First-principles data

Crystal & System & Theory & Remark & Result \\
\hline
As2Se3 with an amorphous structure & one CO2 molecule, one amorphous cell, at the diffusion path's bottleneck, nearest atom 1.62 Å from its center in the gas-free matrix, minimum penetrant–matrix distance O–Se 3.04 Å & r2SCAN+rVV10 & not checked against measurements; a learned potential made the glass & permeation barrier (highest point on the lowest-barrier path through the glass, relative to the free gas) 0.36 eV; energy barrier for diffusion along the easiest path through the glass (highest point minus lowest-energy site) 0.77 eV; ZPE correction to the permeation barrier 0.02 eV \\
amorphous Si40O70 cell representing SiOₓ at x = 1.75 & one triplet O2 molecule, at one cell's bottleneck, in a ring of 7 Si and 7 O atoms, centred 1.99 Å from the nearest atom of the undisturbed glass, closest contact O to O 2.49 Å & PBE0-D3(BJ) on r2SCAN+rVV10 geometries & not checked against measurements; the glass is a bond-switching model; the search can miss sites where the gas takes an electron or reacts & permeation barrier (highest point on the lowest-barrier path through the glass, relative to the free gas) 0.91 eV; energy barrier for diffusion along the easiest path through the glass (highest point minus lowest-energy site) 1.15 eV \\
MgSiO3 with an amorphous structure & one Ar atom, at one cell's bottleneck, in a ring of 3 Mg, 3 Si and 6 O atoms, centred 2.03 Å from the nearest atom of the undisturbed glass, closest contact Ar to O 2.60 Å & r2SCAN on r2SCAN+rVV10 geometries & not checked against measurements; a learned potential made the glass; bonds of the glass change; one of the path's saddles is unconfirmed, so the barrier may be too low; a lower path may be missing & permeation barrier (highest point on the lowest-barrier path through the glass, relative to the free gas) 4.18 eV; energy barrier for diffusion along the easiest path through the glass (highest point minus lowest-energy site) 3.64 eV \\
amorphous GeSe2 & one CO molecule & r2SCAN+rVV10 & not checked against measurements; a learned potential made the glass; in some cells a lower path may be missing, or one of the path's saddles is unconfirmed, so the barrier may be too low, or what the saddle joins is unconfirmed, or the top is approximate, as no saddle converged & median permeation activation energy EP (5 cells, maximum along the most favorable pathway through the glass, measured from the free gas) 0.51 eV; permeation activation energy EP including zero-point energy (highest point of the easiest path across the glass, gas-phase reference, 5-cell median) 0.54 eV \\
Sc2O3 with an amorphous structure & one triplet O2 molecule, one amorphous cell, at the diffusion path's bottleneck, nearest atom 1.96 Å from its center in the gas-free matrix, minimum penetrant–matrix distance O–O 2.02 Å & r2SCAN on r2SCAN+rVV10 geometries & not checked against measurements; a learned potential made the glass; bonds of the glass change; the search can miss sites where the gas takes an electron or reacts; for the intact gas, which may also react with the glass; the gas is partly an ion, which semilocal DFT favours; some of the gas's spin passes to the glass; a lower path may be missing & permeation barrier (highest point on the lowest-barrier path through the glass, relative to the free gas) 4.47 eV; energy barrier for diffusion along the easiest path through the glass (highest point minus lowest-energy site) 2.80 eV \\